DFT results

With r2SCAN+U, we obtain for Sn$_7$TiCr$_8$BiAs$_7$O$_{48}$ (C2, monoclinic) a volumetric mass density of 6.16 g cm⁻³ and an E$_{hull}$ (compound itself excluded from the hull) of 47 meV/atom.